## K4ScPu3O12 (space group Im-3m)
r2SCAN meta-GGA results
abs(m_spin) on O (SOC): 0.09 μB
total ms (with SOC): 6.60 μB per formula unit